DFT results

| Formula | Space group | System | Theory | Remark | Result |
|---|---|---|---|---|---|
| amorphous phase of In-Ga-Zn-O with 10:1:1 cation stoichiometry | - | O atom (of a hydroxyl; neighbours Zn at 2.08 Å (which has 4 O), In at 2.18 Å (5 O), In at 2.35 Å (6 O); H at 0.985 Å; 0.99 Å from the defect) at interstitial H (charge +1; as a hydroxyl; nearest metals In at 2.5 Å, In at 2.7 Å, Zn at 2.7 Å, In at 2.9 Å and In at 3.1 Å) | r2SCAN with half a core hole | such values missed their lab check; a learned potential made the glass | defect-induced shift of the same atom's O K-edge onset 2.43 eV; E_centroid(with defect) − E_centroid(without defect) for the same atom's O K-edge absorption 1.16 eV |
| vapor-phase SiCl2 insertion into a bond of MoO2I2 producing MoO2(SiCl2I)I | - | - | transition-state theory with Eckart tunneling on r2SCAN-D4//ωB97X-D3(BJ) | the same calculation in ωB97M-V missed its lab check on rates; a lower saddle may exist; overstated, as the saddle lies below the reactants; may be far slower at low pressure | log10 of the high-pressure-limit rate constant (cm³ molecule⁻¹ s⁻¹) at 100 °C -9.6; log10 of the high-pressure-limit rate constant (cm³ molecule⁻¹ s⁻¹) at 200 °C -9.6; log10 of the high-pressure-limit rate constant (cm³ molecule⁻¹ s⁻¹) at 300 °C -9.5; log10 of the high-pressure-limit rate constant (cm³ molecule⁻¹ s⁻¹) at 400 °C -9.8 |
| oxygen vacancy with incorporated hydrogen near the interface between amorphous HfO2 and the amorphous InGa3Zn2O8 beneath it | - | a-HfO2 side of interface 1, d = 1.0 Å | hybrid DFT (HSE06) | one site in one model; not checked against measurements | dissociation energy for release of a free H atom, defect charge q = +1 in both initial and final states 3.61 eV |
| (0001) face of beta-Si3N4 carrying 6.0 NH2 sites and 6.0 NH sites per nm² | - | band of the Si-H stretch of SiH3 bonded to N (2 modes per cell) at the reacting site after the step N-H* + SiH3(NiPr2) → N-SiH3* + HNiPr2, A_cell = 1.5 nm² | DFT (PBEsol) | such values missed their lab check in r2SCAN+rVV10; the product may have lower forms | intensity-weighted ⟨ν̃_harm⟩ 2120 cm-1 |
| first-order saddle point along the gas-phase silylation pathway from YCl3 + SiH4 to Y(SiH3)Cl2 + HCl | - | singlet PES | ωB97X-D3(BJ) | - | forming H–Cl bond length 1.36 angstrom; Mayer bond order between the bond-forming H and Cl atoms 0.72 |
| a free-standing (10-10) film of 3 cation layers cut from wurtzite (P63mc) GaN | - | bare | r2SCAN+rVV10 | not checked against measurements | ECN of cation layer 1 from each surface, averaged over the two sides 3.4; ECN of cation layer 2 from each surface, averaged over the two sides 3.9 |
| intermetallic RhAl | Pm-3m, No. 221 | freestanding 1.04 nm (100) film, 7-layer slab, Al-terminated on both sides | DFT (r2SCAN) | the relaxation wasn't fully converged; magnetic here, unlike the bulk, perhaps spuriously | relaxed interlayer distance between layers 1 and 2 from the top 1.412 angstrom; relaxed interlayer distance between layers 2 and 3 from the top 1.550 angstrom; relaxed interlayer distance between layers 3 and 4 from the top 1.499 angstrom |
| clean (110)-oriented GaP surface | - | reaction N (adatom) + P (top layer) → N (top layer) + P (adatom) (an adatom's exchange into the top layer), lateral cell area of 1.25 nm² | HSE06-D3(BJ)//r2SCAN+rVV10 | not checked against measurements | forward barrier from an intermediate state 1.45 eV; reverse activation barrier with an intermediate as starting state 1.05 eV |
| HfO2 (amorphous) | - | reaction Hf-O + H2O → Hf-OH + H-O of one molecule with one Hf-O bond, molecule adsorbed but not yet reacted at one 2.48 Å bond chosen as representative, with 7 O around the target Hf and 3 Hf around the leaving O, at 96° and 138° to the bond | r2SCAN+rVV10 | a learned potential made the glass; other bonds change too | Bader charge on the attacked Hf atom 2.60 e; atoms-in-molecules (AIM) net charge of the leaving oxygen -1.35 e; Bader charge on the O atom of the molecule -1.34 e; Bader charge on the transferred H atom 0.65 e |
| gas-phase dissociative electron attachment e⁻ + InMe2(dmae) → InMe2 + dmae⁻ | - | dmae: 2-dimethylaminoethoxo | ωB97M-V//ωB97X-D3(BJ) | not checked against measurements | thermodynamic energy threshold E_thr at 0 K 2.34 eV |
| (2×1) Si(100) with Br on every dimer atom, one each | - | etch step (*Si)2(*SiBr)SiBr + HBr(g) → (*Si)(*SiBr)SiBr2 + *SiH (HBr breaking the Si-Si back bond), A = 1.18 nm² per surface cell | RPBE//r2SCAN+rVV10 | r2SCAN+rVV10 missed its lab check on barriers; a higher saddle may lie on the way; other bonds change too | intrinsic activation energy (relative to the adsorbed reactant) 2.77 eV; energy of the transition state relative to the isolated reactants 2.86 eV; overall activation energy, taken as the largest climb from any state to a later one 2.86 eV |
| Co(EtCp) adsorbed on Si-terminated CoSi2(111) precovered with 16.1 Si per nm² | - | lateral cell area: 1.49 nm² | optB88-vdW//rev-vdW-DF2 | the same calculation in rev-vdW-DF2 missed its lab check on clean surfaces | formation energy w.r.t. Co(s) + CH4(g) + H2(g) 5.38 eV |
| amorphous In-Ga-Zn oxide (In:Ga:Zn = 5:1:6) | - | O atom (neighbours Zn at 1.94 Å (which has 3 O), In at 2.09 Å (6 O), In at 2.16 Å (6 O); 3.1 Å from the defect) at an O vacancy (charge 0; the missing O was bonded to 1 In, 1 Ga and 1 Zn; nearest metals Zn at 1.5 Å, Ga at 1.7 Å, In at 2.7 Å, Zn at 3.2 Å and Zn at 3.4 Å) | DFT (r2SCAN) | such values missed their lab check; a learned potential made the glass; it may ionize in a larger cell | nuclear quadrupole coupling constant C_Q of ¹⁷O 4.00 MHz; asymmetry η_Q of the quadrupole coupling tensor 0.51 |
| e + AlF3(C2H4) → F + AlF2(C2H4)+ + 2e (dissociative ionization, gas phase) | - | - | B2GP-PLYP-D3(BJ)//ωB97X-D3(BJ) | not checked against measurements | thermodynamic energy threshold E_thr at 0 K 13.61 eV |
| the reaction Rh(CH3)(PF3)2* → Rh(PF3)2* + CH3* on Rh(211) | - | - | harmonic transition-state theory on optB88-vdW//rev-vdW-DF2 | the same calculation in rev-vdW-DF2 missed its lab check on barriers | lg(k_fwd/s⁻¹) at 200 °C 12.3; lg(k_fwd/s⁻¹) at 300 °C 12.5; lg(k_fwd/s⁻¹) at 400 °C 12.6; log10 of the reverse reaction rate per site in s⁻¹ at unit coverages and 300 °C 5.5 |
| gaseous CH2ClBr⁻ | - | doublet, in loosely held pieces, anion of: bromochloromethane | ωB97X-D3(BJ) | - | Hirshfeld charge q(C) -0.13 e; Hirshfeld atomic charge of each H 0.04 e; Hirshfeld charge q(Cl) -0.09 e; Hirshfeld charge q(Br) -0.86 e; unpaired spin population on carbon from Hirshfeld analysis 0.73; Hirshfeld spin density on each hydrogen atom 0.04 |